Computed values

Within r2SCAN+rVV10, a shorted capacitor of polar (Pca21) Hf0.5Zr0.5O2 (001) between N-ended TiN(111) electrodes (4 cation planes thick, ordered alloy, rock-salt TiN strained to fit the film, abrupt single-domain model, polarization counted from cubic fluorite, polarity named as it started, at the interface that the polarization points away from) (remark: not checked against measurements; the film didn't stay uniform, so its phase and any polarization are only the starting ones; an electrode reconstructed; the film reconstructed here) is found to have a density of atomic contacts across the interface between film-side O and electrode-side Ti of 8.8 per nm², a closest O(film)···Ti(electrode) contact of 1.88 Å, a mean contact distance between the film's oxygen and the electrode's titanium atoms of 2.01 Å, a density of atomic contacts across the interface between film-side Hf and electrode-side Ti of 5.0 per nm², a closest Hf(film)···Ti(electrode) contact of 3.08 Å and a mean contact distance between the film's hafnium and the electrode's titanium atoms of 3.50 Å.